Q: What does r2SCAN+D3(BJ)-ATM+SOC give for Sr4SnP in P4/mmm, No. 123?
A: The density of states within about 0.2 eV of the Fermi level is 0.410 states/eV per atom.

Q: What does PBEsol give for the (010) facet of LaPd8In2 in P-1, No. 2 (film 12.3 angstroms in thickness)?
A: The density of states within about 0.2 eV of the Fermi level is 0.433 states/eV per atom.